Computed values

Formula, System, Method, Remark, Thermochemical threshold at 0 K [eV]
H-atom loss on electron ionization of gaseous SiH3O (products: Si(O)H2⁺ + H + 2 e⁻), parent molecule: siloxy radical, B2GP-PLYP-D3(BJ)//ωB97X-D3(BJ), not checked against measurements, 11.68
gas-phase dissociative electron attachment e⁻ + Ge(OMe)3 → Ge(OMe)2⁻ + OCH3, -, PBE0-D3(BJ)//ωB97X-D3(BJ), not checked against measurements, 1.13
the gas-phase ion-pair formation e⁻ + GeMe3(CF3) → GeMe2(CF3)⁺ + CH3⁻ + e⁻, -, B2GP-PLYP-D3(BJ)//ωB97X-D3(BJ), not checked against measurements, 10.73
gas-phase dissociative ionization e⁻ + Ru(PhEt)(cod) → Ru(cod) + PhEt⁺ + 2 e⁻, "PhEt: ethylbenzene, cod: 1,5-cyclooctadiene", B2GP-PLYP-D3(BJ)//ωB97X-D3(BJ), not checked against measurements, 11.64
polar dissociation of an isolated (COF)2 molecule to CFCFO⁺ and O⁻ by electron impact, parent molecule: oxalyl fluoride, B2GP-PLYP-D3(BJ)//ωB97X-D3(BJ), not checked against measurements, 16.61
polar dissociation of an isolated WHF molecule to WH⁺ and F⁻ by electron impact, -, ωB97M-V//ωB97X-D3(BJ), not checked against measurements, 10.30
Cl-atom loss on electron ionization of gaseous GeCl2(OH) (products: GeCl(OH)⁺ + Cl + 2 e⁻), -, PBE0-D3(BJ)//ωB97X-D3(BJ), not checked against measurements, 11.81
the gas-phase dissociative ionization e⁻ + c-C4F8 → c-C4F7⁺ + F + 2 e⁻, parent molecule: octafluorocyclobutane, r2SCAN-D4//ωB97X-D3(BJ), -, 14.85
the gas-phase dissociative electron attachment e⁻ + GeH2(GeH3) → GeH2⁻ + GeH3, -, B2GP-PLYP-D3(BJ)//ωB97X-D3(BJ), not checked against measurements, 0.98
NH2⁻ formation from B(NH2)3 by gas-phase DEA with loss of neutral B(NH2)2, -, CCSD(T)//ωB97X-D3(BJ), not checked against measurements, 4.61
O⁺ fragment ion production via e⁻ + IrO2F → IrOF + O⁺ + 2e⁻ in the gas phase, -, B2GP-PLYP-D3(BJ)//ωB97X-D3(BJ), not checked against measurements, 18.20
F⁺ fragment ion production via e⁻ + ReOF2 → ReOF + F⁺ + 2e⁻ in the gas phase, -, CCSD(T)//ωB97X-D3(BJ), not checked against measurements; some of this molecule's thresholds have a large triples correction, 22.73